Computed values

We ran r2SCAN+rVV10 on Ga2CrSe4 (P-3m1) (remark: the magnetic order is undecided) and found that its maximum local magnetic moment is 3.47 μB, its saturation magnetisation μ_0M_s is 0.27 T, its unsigned degree of spin polarisation at EF is 71 % and its E(lowest non-FM order) − E(FM) is 2 meV per magnetic atom. When ZrMn2O6 (Pbcn, orthorhombic) is calculated with r²SCAN, the maximum local magnetic moment is 2.39 μB, the saturation magnetisation μ_0M_s is 0.00 T and the E(lowest non-FM order) − E(FM) is -37 meV per magnetic atom. We ran r2SCAN+U on MnMg22Cu2O28 (C2/m, monoclinic) (remark: the magnetic order is undecided) and found that its maximum local magnetic moment is 2.63 μB, its saturation magnetisation μ_0M_s is 0.00 T and its E(lowest non-FM order) − E(FM) is -2 meV per magnetic atom. We ran r²SCAN on Co7W (P-6m2, hexagonal) and found that its maximum local magnetic moment is 2.03 μB, its saturation magnetisation μ_0M_s is 1.15 T, its unsigned degree of spin polarisation at EF is 50 % and its E(lowest non-FM order) − E(FM) is 64 meV per magnetic atom.